{"compound": "WYN3", "space_group": "Iba2", "method": "DFT-HSE06", "calculated E_g (direct) [eV]": 2.27}
{"compound": "GaBiBa2O6", "space_group": "Fm-3m", "method": "DFT-r2SCAN", "shear modulus [GPa]": 81, "E-modulus [GPa]": 203}
{"compound": "half-Heusler TiFeTe", "method": "DFT-r2SCAN", "shear modulus [GPa]": 83, "E-modulus [GPa]": 212}
{"compound": "Ti2CoSe4", "space_group": "C2/m", "system": "(20-1) slab", "method": "DFT-r2SCAN", "ΔE_H* (r2SCAN) [eV]": 0.78, "energy of adsorption of OH (r²SCAN meta-GGA) [eV]": -0.56, "difference in adsorption energy (H minus OH) at the r2SCAN level [eV]": 1.34}